Computed values

Crystal & Case & Functional & Remark & Result \\
\hline
α-AlF3(01-12) with one added AlF3 unit & reaction Al* + F* + HCOOH(g) → Al(HCOO)* + HF(g) at the added Al atom (originally bonded to 5 F), 1.92 nm² cell & r2SCAN+rVV10 & not checked against measurements; a state may be metastable & reaction energy of the ligand's uptake -0.23 eV \\
dissociation of adsorbed CCN into C2* and N* on Al-terminated Al$_3$Ti(110) & - & harmonic transition-state theory on RPBE//rev-vdW-DF2 & - & log10 of the forward rate constant in s⁻¹ (200 °C) -5.5; log10 of the forward rate constant in s⁻¹ (300 °C) -2.3; log10 of the forward rate constant in s⁻¹ (400 °C) 0.0; log10 of the backward rate constant in s⁻¹ (300 °C, per site at unit coverages) -0.1 \\
isolated system of one neutral magnesium atom and one neutral nickel atom & lowest-energy electronic state found & scalar-relativistic r2SCAN & - & highest occupied orbital energy (0.45 Å apart) -4.51 eV; highest occupied orbital energy (0.5 Å apart) -4.15 eV; highest occupied orbital energy (0.6 Å apart) -4.05 eV; highest occupied orbital energy (0.7 Å apart) -4.10 eV; highest occupied orbital energy (0.8 Å apart) -3.68 eV; highest occupied orbital energy (0.9 Å apart) -3.36 eV \\
an extra N atom in amorphous Ta4N5 & in one cell, at the highest saddle of the easiest endless path, with nearby atoms N 1.39, Ta 2.03, Ta 2.07, Ta 2.41 Å away & r2SCAN & a learned potential made the glass & Bader charge of N -1.01 e; rough partial volume of N 6.5 Å³; largest displacement of a host atom (one of N) 0.43 Å \\